First-principles data

When Sr2CuO3 in Immm (-1.5% uniaxial strain along [010]) is calculated with r2SCAN, the maximum distance from Cu to its first-shell neighbors is 1.963 Å and the mean ε_trans is 0.411 %.
We ran PBEsol on AlBN2 in P3m1 (-3% biaxial strain in the (0001) plane) and found that its volume is 7.8 A^3/atom.
We ran PBEsol on TiCu4S4 in I-42m and found that its volume is 16.7 A^3/atom.
We ran PBEsol on Sc2In3N5 in R-3m and found that its G_Hill is 110.2 GPa, its Hill-averaged Young's modulus is 276.8 GPa, its elastic modulus C11 is 367.2 GPa, its elastic modulus C12 is 109.4 GPa and its elastic modulus C13 is 98.83 GPa.